First-principles data

| crystal | system | functional | remark | ΔE_B(O 1s, initial state) with respect to the pristine-film O average [eV] | O 1s binding energy shift in the initial-state approximation, relative to the same atom without the defect [eV] |
|---|---|---|---|---|---|
| amorphous Ga-Zn mixed oxide with a molar Ga-to-Zn ratio of 1:1 | O atom (bonded to 1 Ga and 2 Zn; 3.13 Å from the defect) at interstitial H (charge +1; as a hydroxyl; nearest metals Zn at 2.3 Å, Zn at 2.4 Å, Zn at 2.4 Å, Zn at 2.6 Å and Ga at 3.6 Å) | r2SCAN | not checked against measurements; a learned potential made the glass; without the cell's charged background, about 0.2 eV higher per unit of positive charge; with the core hole its sign may differ | 0.13 | 0.31 |